| Crystal | Space group | System | Theory | Remark | Result |
|---|---|---|---|---|---|
| HfO2 (hafnium(IV) oxide) | Pca2_1 | N–vacancy complex (N_O–V_O), in its lowest form at each charge | DD-r2SCAN | not checked against measurements | trap level E_t − E_v (0/+1) 4.43 eV; ∂(ε(+1/0) − E_VBM)/∂P -4 meV/GPa; rate of change with pressure of E_C − E_T for the (+1/0) level 16 meV/GPa |
| vacant Al site at the (10-10)-oriented 180° domain wall in w-AlN | - | the zigzag inversion boundary IDB*, charge -3, one defect per 93 Å² of wall, wall moving held flat | r2SCAN+rVV10 | not checked against measurements; uncorrected for its images' field, which can attract the wall | barrier to the wall stepping through the defect in the more favourable direction 1.594 eV; domain-wall step barrier through the defect, harder direction 2.591 eV; overall activation energy for the domain wall to cross the defect, easier direction 3.804 eV; E_a for domain-wall motion past the defect (overall, hard direction) 3.970 eV |
| adsorbate-free CoO(100) | - | ligand transfer O* + Hhfac → O-H* + hfac*, which hands hfac to a top Co atom (originally bonded to 5 O), 1.42 nm² cell | RPBE//r2SCAN+rVV10 | not checked against measurements; a structure isn't fully relaxed | E(product) − E(separated reactants) 0.39 eV |
| the MnP-type NiSi(010) / 4 atomic planes of hcp Ru(0001) / MnP-type NiSi(010) junction | - | listed from the bottom up, matched at 3:13:3 surface cells, strained by up to 2.8%, each crystal's close-packed rows turned from the last one's by 3° then 3° | GGA-PBEsol | the same calculation in r2SCAN missed its lab check; an idealized interface; a lower structure may exist | work of adhesion (W_adh) of the upper NiSi to the Ru interlayer 4.48 J/m2 |
| non-crystalline SiO2 with 4.1 surface OH groups per square nanometer | - | reaction O-H* + Si2Cl6 → O-Si(SiCl3)Cl2* + HCl, 1.45 nm² cell, gas at 10 Pa | transition-state theory on optB88-vdW//r2SCAN+rVV10 | r2SCAN+rVV10 missed its lab check on sticking probabilities; one patch of a glass that a learned potential made; the saddle may be that of another motion; the slab has a lower form | lg(r_net / s⁻¹) per site, competing pathways excluded, T = 150 °C -0.9; lg(r_net / s⁻¹) per site, competing pathways excluded, T = 250 °C -1.0; lg(r_net / s⁻¹) per site, competing pathways excluded, T = 350 °C -1.1; lg(r_net / s⁻¹) per site, competing pathways excluded, T = 450 °C -1.2 |
| SiH3OC(CH3)(CHC(CH3)(O))(ads) → SiH2OC(CH3)(CHC(CH3)(O))(ads) + H(ads) on Rh(211) | - | - | optB88-vdW//rev-vdW-DF2 | the same calculation in rev-vdW-DF2 missed its lab check; it probably has a faster way to split; the saddle is mainly another motion than the bond's breaking | transition-state level on the energy profile, with the gas-phase reactant as zero -2.31 eV |
| amorphous oxide with a metal composition of In:Ga:Zn = 1:1:4 | - | O atom (bonded to 1 In and 2 Zn; 3.31 Å from the defect) at interstitial H (charge -1; as a hydroxyl; nearest metals Ga at 2.5 Å, Zn at 2.7 Å, In at 2.8 Å, Ga at 3.4 Å and Zn at 3.6 Å) | HSE06 on r2SCAN geometries | such values missed their lab check; a learned potential made the glass; metals trap two of the electrons, and in HSE06 such forms are almost never as stable as charge +1; includes a lasting rearrangement of the glass | ¹⁷O C_Q 4.30 MHz |
| monoclinic ZrO2 | P21/c | W on Zr's site, net spin 1 μB at charge +1 and 2 μB at charge 0 | DD-r2SCAN | - | total mass-weighted distortion ΔQ (+1/0) 1.61 amu^½ Å; maximum displacement of any atom between the q = +1 and q = 0 geometries 0.11 Å |
| zinc-blende gallium monoarsenide | - | interstitial Ni | HSE | a lower state may be missing; spin-orbit coupling matters here, and is left out; less sure for a partly filled d or f shell; this method missed its lab check | trap level E_t − E_v (0/+1) 0.62 eV; trap depth E_c − E_t (0/+1) 0.74 eV |
| the gas-phase dissociation WCl3(NH2)⁻ → WCl3 + NH2⁻ | - | - | ωB97M-V//ωB97X-D3(BJ) | not checked against measurements | D(0 K) 4.94 eV |
| substitutional F at the O site in amorphous Ga2O3 | - | at an O site originally bonded to Ga at 1.79 Å, Ga at 1.86 Å, Ga at 1.98 Å | HSE | a learned potential made the glass; not checked against measurements; one site in one model; the ion has left its site, so it's more like an interstitial near a neutral vacancy | trap depth E_c − E_t (-1/+1) -0.12 eV |
| SiBr2I(ads) on TiSi2(021) (C49 structure, Si termination, a < c < b) | - | - | optB88-vdW//rev-vdW-DF2 | the same calculation in rev-vdW-DF2 missed its lab check; the surface itself rearranges; a bond is so stretched that an adsorbate may be little more than its pieces; some starts fell apart, so it may be short-lived | E_f (vs. HBr(g), SiH4(g), HI(g), H2(g)) -3.49 eV |
| gas-phase reaction Hdmap → CH3CHCHN(CH3)CH3 + H2O | - | Hdmap: 1-dimethylamino-2-propanol | rev-vdW-DF2//PBE0-D3(BJ) | the same calculation in ωB97M-V missed its lab check on main-group barriers | single-step activation enthalpy at 298 K 240.9 kJ/mol |
| GeAsSe | Pnna | P atom occupying a Se lattice site | r2SCAN+rVV10 | - | Bader charge on P for defect charge state q = +1 -0.21 e; Bader charge on P for defect charge state q = 0 -0.35 e; Bader charge on P for defect charge state q = -1 -0.57 e |
| intermetallic Mo3Al | Pm-3n | interstitial H, under 1 bar of H2, if no compound forms | r²SCAN | not checked against measurements | log₁₀ solubility of H (H/host atomic ratio) at 100 °C -10.0; log₁₀ solubility of H (H/host atomic ratio) at 400 °C -6.9; log₁₀ solubility of H (H/host atomic ratio) at 800 °C -5.5 |
| clean α-MoO3(010) | - | ligand transfer O* + BBr3 → O-BBr2* + Br*, which hands Br to a top Mo atom (originally bonded to 6 O), 1.29 nm² cell | RPBE//r2SCAN+rVV10 | not checked against measurements; the slab may be too thin | E(product) − E(separated reactants) 1.27 eV |